First-principles data

Task: estimate the PBEsol on HSE06 geometries result for Cu_Zn in wurtzite ZnO (P63mc, no. 186) (charge 0, spin 1/2, about Cs symmetry, nucleus: Cu with 4 O at 1.89 to 2.01 Å, part of the defect and with the most spin) (remark: not checked against measurements; not a gapped ground state in this method; its structure isn't quite that of the measured centre).
Answer: quadrupole coupling eQVzz/h of ⁶³Cu -92.5 MHz

Q: What does hybrid DFT (HSE06) give for the (N_O–Cu_i) defect complex in alpha-quartz SiO2 (charge -1, spin 1/2, about C1 symmetry, nucleus: Cu with 1 N at 1.90 Å, 1 Si at 2.31 Å and 1 O at 2.36 Å, part of the defect and with the most spin) (remark: not checked against measurements; this charge is never the stable one)?
A: The quadrupole coupling eQVzz/h of ⁶³Cu is 65.7 MHz and the field-gradient asymmetry η is 0.36.